crystal & symmetry & system & method & result & lab value \\
\hline
Cd$_2$FeClBr$_5$ & P3m1, No. 156 & biaxially strained by -0.75% in the (0001) plane & DFT (LDA) & electronic density of states near the Fermi level (within about 0.2 eV) 0.596 states/eV per atom; spin polarization ratio near the Fermi energy -100 %; largest atomic spin magnetic moment 3.352 μB & - \\
murashkoite (iron monophosphide) & - & strained +4.5% in shear between [100] and [001] & DFT-r2SCAN & electronic density of states near the Fermi level (within about 0.2 eV) 0.142 states/eV per atom; largest atomic spin magnetic moment 1.071 μB & unstrained FeP (Pnma): ordered moment = 0.46 μB (for Fe, 4.2 K, Fe I site) \\
rock salt titanium nitride & - & [001] axis strained uniaxially by -2% & DFT-PBE & electronic density of states near the Fermi level (within about 0.2 eV) 0.417 states/eV per atom; average v$_F$ 7.111 10⁵ m/s; energy relative to the unstrained structure 6.797 meV atom⁻¹; uniaxial stress (tension positive) -11.52 GPa & - \\
Ru$_2$GeSi & Fm-3m, No. 225 & - & DFT-PBE & electronic density of states near the Fermi level (within about 0.2 eV) 0.186 states/eV per atom; average v$_F$ 8.404 10⁵ m/s; Hill shear modulus 88.57 GPa; Young's modulus (Voigt–Reuss–Hill average) 235.7 GPa; elastic stiffness constant C$_{11}$ 442.9 GPa; elastic stiffness constant C$_{12}$ 126.8 GPa & - \\
Pb$_2$TiNbO$_6$ & P4/mmm, No. 123 & [110] axis strained uniaxially by -3% & PW91 & electronic density of states near the Fermi level (within about 0.2 eV) 0.249 states/eV per atom; uniaxial stress (tension positive) -5.258 GPa & - \\
MgCd$_2$CuS$_4$ & P3m1, No. 156 & - & DFT-PBEsol & electronic density of states near the Fermi level (within about 0.2 eV) 0.403 states/eV per atom & - \\
WMoPt2 & Pm & +4.5% uniaxial strain along [001] & revTPSS & electronic density of states near the Fermi level (within about 0.2 eV) 0.763 states/eV per atom & - \\
VNiP & F-43m, No. 216 & strained +3.6% in shear between [001] and [110] & DFT-PBEsol & electronic density of states near the Fermi level (within about 0.2 eV) 0.872 states/eV per atom; average v$_F$ 1.810 10⁵ m/s; spin polarization ratio near the Fermi energy 56.91 %; largest atomic spin magnetic moment 1.303 μB; energy relative to the unstrained structure 2.341 meV atom⁻¹; shear stress σ$_s$ 1.640 GPa & - \\